Simulation summary

Compound; Space group; System; Theory; Remark; Result
cubic Sn4As3P; Pm-3m; Se_As, 1 in 12; DFT-PBEsol; -; "unit-cell edge length a 5.683 angstrom; average of the 6 shortest interatomic distances from the doping site 2.889 angstrom; volumetric strain based on volume per atom 0.550 %"
monoclinic silver diphosphide (AgP2); P21/c; (001)-oriented surface, 14.2 Å film; HSE06@PBE; doubtful: the step to a band edge, which was taken from another method's bands, may not hold here; CBM depth below vacuum 4.97 eV
trigonal Ga2AlP3(11-20) surface; P3m1; 3.9 Å film; PET-MAD-S 1.6 (machine-learned potential); -; surface energy per unit area 0.75 J/m²
trigonal MgCdSe2(11-20) surface; P3m1; 4.3 Å film; DFT-PBEsol; -; "mean nearest-neighbor separation 2.530 angstrom; geometric slab thickness excluding atomic radii 2.651 angstrom; minimum interatomic distance 2.503 angstrom"
trigonal In2GaS4; P3m1; 2D form, 1 layer; r2SCAN+D4; doubtful; E_vac − EF 4.02 eV
orthorhombic In2GaAl2Sb5; Imm2; -; DFT-PBE; -; "unit-cell edge length a 4.525 angstrom; lattice parameter b 22.61 angstrom; cell parameter along the c axis 6.360 angstrom; mass density 4.911 g/cm^3; mean nearest-neighbor separation 2.724 angstrom; minimum interatomic distance 2.691 angstrom"
WMoS2Te2; Cm; sheet, 2 layers; PBE+D3(BJ); -; "mean nearest-neighbor separation 2.512 angstrom; geometric thickness (center to center of the outermost atoms) 9.908 angstrom; average interlayer spacing 6.508 angstrom"
trigonal Pt2Se3Te; P3m1; I_Se (site 2 of 3), 16.7% I; r2SCAN+D3(BJ); -; "unit-cell edge length a 3.854 angstrom; cell parameter along the c axis 10.53 angstrom"
NbMoSe4; Cm; sheet, 3 layers; r2SCAN+D3(BJ)-ATM; -; cleaving energy 0.39 J/m²
monoclinic Si2CGe(010) surface; Cm; 6.9 Å film; DFT-PBE; -; ionization energy 4.95 eV
TiVO4; Cmmm; neutral O interstitial, 24-atom cell; DFT-r2SCAN; -; "near-Fermi-level density of states (DOS, window half-width ≈ 0.4 eV) 0.114 states/eV per atom; spin polarisation near the Fermi level 91.44 %; total spin moment ms of the cell 2 μB; maximum local spin moment 0.630 μB"
trigonal Zn2PBr; P3m1; -; PBE+D3(BJ); -; lowest q = 0 optical phonon frequency ν_opt (minus sign if imaginary) 50.84 1/cm
SrAlSi; P-6m2; (11-20) surface, 10.6 Å film; r2SCAN+D4; -; near-Fermi-level density of states (DOS, window half-width ≈ 0.2 eV) 0.398 states/eV per atom
IrSi2; -; (111)-cut slab, about 10 Å thick; DFT (LDA); -; near-Fermi-level density of states (DOS, window half-width ≈ 0.2 eV) 0.631 states/eV per atom
Mo2SSe3; P3m1; Nb substituting for Mo (next to 6 Se), 12.5% Nb; r2SCAN+D3(BJ); -; "unit-cell edge length a 3.291 angstrom; cell parameter along the c axis 12.70 angstrom; average of the 6 shortest interatomic distances from the doping site 2.552 angstrom; volumetric strain based on volume per atom 0.466 %"
orthorhombic Hf4ZrN5(010) surface; Immm; 4.5 Å film; DFT-PBEsol; doubtful: it includes the strain energy of another functional's geometry; surface energy per unit area 1.85 J/m²
orthorhombic B3As2Sb; Imm2; -; GLLB-SC; -; calculated lowest direct bandgap 1.737 eV
tetragonal BaFe2PAs(100) surface; I4mm; 7.7 Å film; PET-OMat-S (machine-learned potential); -; surface energy per unit area 1.08 J/m²
CoNiGeSi; P21; -; DFT (LDA); doubtful: it includes the strain energy of another functional's geometry; formation energy from the elements -0.40 eV atom⁻¹
tetragonal CoNi3Al4; P4/mmm; Rh_Co, 1 in 4; DFT-PBEsol; -; "unit-cell edge length a 2.856 angstrom; cell parameter along the c axis 11.52 angstrom; average of the 8 shortest interatomic distances from the doping site 2.513 angstrom; volumetric strain based on volume per atom 1.160 %"
monoclinic MnNbSi2(001) surface; P21; 14.3 Å film; DFT-PBEsol; -; surface energy per unit area 2.00 J/m²
InGaMgO4; R3m; (11-20) surface, 6.7 Å film; DFT-PBEsol; -; ionization energy 6.13 eV
C11b tungsten disilicide(110) surface; -; 13.6 Å film; DFT-PBE; -; near-Fermi-level density of states (DOS, window half-width ≈ 0.2 eV) 0.439 states/eV per atom
tetragonal Hf2TiN3(001) surface; I4/mmm; 6.7 Å film; DFT-PBE; -; E_vac − EF 2.23 eV